DFT results

With r2SCAN, we obtain for Ti₅Co₅Sn₂C₃ in I4/mmm, no. 139 a mass density of 7.29 g/cm3, an energy relative to the most stable decomposition products of 34 meV per atom, a cohesive energy of 5.65 eV per atom and a DOS(E_F) of 0.24 per eV per atom.

Calculations on sodium nickel orthophosphate in Fdd2, no. 43 with r²SCAN+U yield a net spin moment of 0.0 μB per atom.

With r2SCAN, we obtain for ScGa₅As in P1̄, no. 2 a formation energy from the elements of -0.4 eV per atom.

Calculations on FeCo3 in Fm-3m with r2SCAN yield a bulk modulus B of 204 GPa.

With r2SCAN, we obtain for PbYF₇ in P2₁, no. 4 a mass loss as F₂ in the first decomposition step of 4.4 %.

With PBEsol+DMFT at 600 K, paramagnetic, we obtain for BaMoO₃ in P6₃/mmc, no. 194 (double counting: following, bands: pbesol, kelvin: 600) an energy gap from paramagnetic DMFT of 0.0 eV, a m*/m_DFT from DMFT of 1.98, a linear specific-heat coefficient γ (DMFT, per f.u.) of 16.1 mJ/(mol K²), a largest screened local moment along one axis from paramagnetic DMFT of 0.87 μ_B and a max. local √⟨m_z²⟩ (DMFT) of 1.82 μ_B.

With HSE06, we obtain for BaHg2(AsO4)2 in P21/c a theoretical VBM–CBM gap of 3.2 eV.

With r2SCAN, we obtain for a (010)-oriented surface of manganese silicide in P2₁/c, no. 14 a work function of 4.3 eV.

With r2SCAN, we obtain for Zn2WO5 in P21/c a formation energy from the elements of -1.9 eV per atom.

With r2SCAN, we obtain for Ba3Sr4Gd3Y3PtTe12 in R3 a bulk modulus B of 33 GPa.

With r2SCAN, we obtain for MgCdSi in Pm, no. 6 a formation energy from the elements of 0.0 eV per atom.

Calculations on ZrWS5 in P21/m with r²SCAN+rVV10 yield an average volume per atom of 21 Å^3/atom.